DFT results

Within GGA-PBE, a neutral P vacancy (next to 1 Al and 3 Ga) in trigonal Al2Ga3InN3P3 [P31m] (36-atom host supercell) is found to have a calculated gap between filled and empty levels of 0.000 eV.
Within PET-OMat-S (machine-learned potential), monoclinic ordered SrCaSn0.25Ge0.75 [Pm] is found to have an energy of formation of -0.6 eV per atom.
A slab cut parallel to the (0001) plane of silicon nitride (Si3N4) (~7 Å thick) was studied in PBE+D3(BJ), where its ionization potential equals 5.8 eV.
F-site O in cubic F6KRb2V [Fm-3m] (16.7% O doping) was studied in GGA-PBEsol, where its lattice constant a equals 8.754 Å, its mean distance from the doped site to its nearest neighbour equals 1.645 Å and its change in volume per atom equals -1.073 %.
As substituting for S (7-fold site) in K6ZnS4 [P63mc] (6.25% As) was studied in HSE06 (remark: doubtful), where its calculated widest gap near the Fermi level equals 1.202 eV.
An atomically thin sheet of monoclinic NbPdS6Ta [Cm] (layer count 2) was studied in r2SCAN+rVV10, where its work function equals 5.6 eV.
The (100) surface of t-zirconium dioxide (thickness t = 3.6 Å) was studied in vdW-DF-cx (remark: doubtful: it includes the strain energy of another functional's geometry), where its surface energy equals 1.1 J/m². When ZrO2 (tetragonal, P42/nmc) is measured, the mean surface energy is 0.9 J/m² (nanostructure, surface enthalpy, nanocrystalline samples, area from XRD crystallite size, oxide melt solution calorimetry).
Within AM05, the (100) surface of tetragonal Ge2LaNi2 [I4/mmm] (thickness t = 8.3 Å) is found to have a work function of 3.6 eV.
Within SevenNet-l3i5+D3(BJ) (machine-learned potential), neutral Mg on the Cd site in tetragonal ordered Mg0.5Cd0.25Zn0.25O [P4/mmm] (relative to the pure elements, supercell of 32 atoms) is found to have a defect formation energy of -4.6 eV.
Within GGA-PBEsol, the (110) surface of tetragonal ordered Mg0.75Zn0.25O [P4/mmm] (thickness t = 8.5 Å) is found to have an ionization potential of 4.8 eV.
A neutral N vacancy (next to 1 Al and 3 Ga) in trigonal AlGaNP [P3m1] (36-atom host supercell) was studied in GGA-PBE (remark: doubtful), where its net spin moment of the cell equals 0.344 μB and its largest spin moment on one atom equals 0.032 μB.
Within MACE-MPA-0 (machine-learned potential), the (10-10) surface of rhombohedral FeNi [R-3m] (thickness t = 5.1 Å) is found to have a surface energy of 2.2 J/m².
Al4Sb3Bi [P-4m2] was studied in GGA-PBE, where its volume equals 31 Å³ per atom.
Within PBE+D4, the (11-20) surface of rhombohedral ordered K0.5Na0.5I [R-3m] (thickness t = 4.7 Å) (remark: doubtful: it includes the strain energy of another functional's geometry) is found to have a surface energy of 0.2 J/m².
Neutral Pb on the Ag site (6-fold site) in trigonal Ag5O6Pb2 [P-31m] (relative to the pure elements, supercell of 26 atoms) was studied in LDA (remark: doubtful: it includes the strain energy of another functional's geometry), where its defect formation energy equals -0.5 eV.
The (10-10) surface of ZrRe2 [P63/mmc] (9.2 Å film) was studied in GGA-PBE, where its work function equals 3.8 eV.
orthorhombic ordered Nb0.25Ta0.75Si [Pmm2] was studied in rSCAN, where its calculated band gap equals 0.0 eV.
A sheet of Ga2TeSe [P3m1] (1 layer) was studied in r2SCAN+D3(BJ) (remark: doubtful), where its electron affinity equals 4.0 eV.
A neutral Li vacancy in hexagonal LiPd [P-6m2] (lithium-rich, 36 atoms/cell) was studied in GGA-PBEsol, where its defect formation energy equals 1.2 eV.
Within GGA-PBE, S-site As in cooperite (platinum monosulfide) (12.5% As doping, -0.75% biaxial strain in the (001) plane) is found to have a calculated gap between filled and empty levels of 0.000 eV.
cubic Cs4SnTe4 [P-43m] was studied in PET-OMAD-S (machine-learned potential), where its bulk modulus equals 9 GPa.
Within GGA-PBE, orthorhombic ordered Ge0.5Si0.5O2 [Cmmm] is found to have an energy of formation of -2.1 eV per atom.
Within GGA-PBEsol, orthorhombic GaLiS4V [Imma] is found to have a volume of 18 Å³ per atom.
Sn2Pt2S7Se [Cm] was studied in r2SCAN+D3(BJ), where its mean spacing of the layers equals 5.773 Å.
An atomically thin sheet of monoclinic NbS4Sn [C2/m] (1-layer slab) was studied in PBE+D3(BJ), where its cleavage energy equals 0.4 J/m².
Within vdW-DF, the (010) surface of GeSnO4 [Cmmm] (6.6 Å film) (remark: doubtful: it includes the strain energy of another functional's geometry) is found to have a surface energy of 0.8 J/m².
wurtzite gallium antimonide [P63mc] was studied in GGA-PBEsol, where its lattice constant a equals 4.307 Å, its lattice constant c equals 7.099 Å, its density equals 5.576 g/cm³, its mean distance to the nearest neighbour equals 2.643 Å and its shortest distance between two atoms equals 2.643 Å. Experiment gives GaSb (zincblende, F-43m) a density of 5610 kg/m³ (298 K).
The (110) surface of Mg2AuCd [Fm-3m] (9.4 Å film) was studied in RPBE, where its density of states within about 0.2 eV of the Fermi level equals 0.324 states/eV per atom.
monoclinic ordered Sc0.6In0.2Ga0.2N [Cm] was studied in SevenNet-0 (machine-learned potential) (remark: doubtful: the cell and its end members may not have kept one structure), where its energy of mixing from Sc3In2N5 and Sc3Ga2N5 in the C2/m structure equals 8.033 meV/atom.
Within GGA-PBEsol, As-site Ge in cubic sodium thioarsenate (Na3AsS4) [I-43m] (1 out of 4) is found to have a substitution energy of 0.1 eV.
Within GGA-PBE, the (110) surface of tetragonal AlMn3Zn2 [P4/mmm] (thickness t = 7.8 Å) is found to have a work function of 4.3 eV.
tetragonal O2PbSn [P4/nmm] was studied in PBE+D3(BJ), where its volume equals 19 Å³ per atom.